{"formula": "CsCu₂Cl₃", "sg": "#63", "case": "under biaxial strain of +1.5% in the (001) plane", "xc": "DFT-r2SCAN", "strain energy [meV atom⁻¹]": 0.445, "avg. in-plane stress (+ = tension) [GPa]": 0.224}
{"formula": "SnSiC₂", "sg": "#186", "case": "under biaxial strain of -1.6% in the (0001) plane", "xc": "PET-OMAD-S+D3(BJ) (machine-learned potential)", "strain energy [meV atom⁻¹]": 8.143, "avg. in-plane stress (+ = tension) [GPa]": -6.582}
{"formula": "Sr₂TiVO₆", "sg": "#123", "case": "under biaxial strain of +1.6% in the (100) plane", "xc": "MACE-MPA-0 (machine-learned potential)", "strain energy [meV atom⁻¹]": 6.177, "avg. in-plane stress (+ = tension) [GPa]": 4.976}
{"formula": "In₃GaN₄", "sg": "#6", "case": "under biaxial strain of +2% in the (010) plane", "xc": "GFN1-xTB (tight binding)", "strain energy [meV atom⁻¹]": 5.793, "avg. in-plane stress (+ = tension) [GPa]": 2.778}
{"formula": "WMo", "sg": "#65", "case": "under biaxial strain of +1.5% in the (010) plane", "xc": "EAM (force field)", "strain energy [meV atom⁻¹]": 10.87, "avg. in-plane stress (+ = tension) [GPa]": 7.118}
{"formula": "stishovite (silicon dioxide)", "case": "[110] axis strained uniaxially by +2.4%", "xc": "MACE-MPA-0 (machine-learned potential)", "strain energy [meV atom⁻¹]": 6.936, "axial stress under uniaxial loading (tensile positive) [GPa]": 10.97}
{"formula": "Al₂AsSb", "sg": "#8", "case": "under biaxial strain of +1.6% in the (100) plane, other dimensions fixed", "xc": "PET-OMat-S (machine-learned potential)", "strain energy [meV atom⁻¹]": 5.556, "avg. in-plane stress (+ = tension) [GPa]": 2.023}
{"formula": "ZrS₂ (zirconium(IV) sulfide)", "sg": "#29", "case": "[100] axis strained uniaxially by +1.5%", "xc": "PET-OMAD-S (machine-learned potential)", "strain energy [meV atom⁻¹]": 1.772, "axial stress under uniaxial loading (tensile positive) [GPa]": 1.965}